When the decomposition of surface-bound CH3Br to surface-bound CH3 and bromine adatom on Mo(110) is calculated with rev-vdW-DF2 (remark: this method missed its lab check), the Ea from the adsorbed reactant is 0.34 eV and the ETS relative to the gas-phase reactant is -0.59 eV.
We ran B2GP-PLYP-D3(BJ)//ωB97X-D3(BJ) on the gas-phase dissociative electron attachment e⁻ + ZrMe → Zr + CH3⁻ (remark: not checked against measurements; a ground state's spin is unsure; spin-contaminated; an atom's spin-orbit lowering may be too small) and found that its thermochemical onset at 0 K is 2.55 eV.
We ran r2SCAN+rVV10//rev-vdW-DF2 on AlH2(iPr-amd) adsorbed on Co(0001) (iPr-amd: N,N'-diisopropylacetamidinate) (remark: the same calculation in rev-vdW-DF2 missed its lab check) and found that its surface binding energy of the adsorbate, Eb (negative if bound) is -2.37 eV and its formation energy relative to Al(s), CH4(g), NH3(g) and H2(g) is 4.80 eV.
When the gas-phase dissociative ionization e⁻ + RuCpMe(CO) → RuMe(CO) + Cp⁺ + 2 e⁻ is calculated with B2GP-PLYP-D3(BJ)//ωB97X-D3(BJ) (remark: not checked against measurements), the thermochemical onset at 0 K is 12.21 eV.
We ran r2SCAN+rVV10//rev-vdW-DF2 on SiClCH3* → CH3* + SiCl* on Si-terminated CoSi2(111) (remark: the same calculation in rev-vdW-DF2 missed its lab check) and found that its Ea from the adsorbed reactant is 1.39 eV.
When HNEtMe adsorbed on bare TiN(100) (coverage 0.86 per nm², intact) is calculated with r2SCAN+rVV10, the net QTAIM charge of the adsorbate is -0.01 e and the adsorbate-induced work function change is -0.59 eV.
When Al migration by the vacancy mechanism in Ti5Si3 (P63/mcm) (on Ti's site, paired with a vacancy of Ti) is calculated with PBEsol on r2SCAN geometries (remark: the same calculation in r2SCAN missed its lab check), the activation energy for diffusion with a frozen-in vacancy concentration is 2.40 eV.
When N2 on the 0.25 ML fcc-O (2×2) precovered Ir(111) surface (coverage 0.98 per nm², intact) is calculated with RPBE (remark: not checked against measurements), the adsorption energy, negative when adsorption is favourable is -0.24 eV.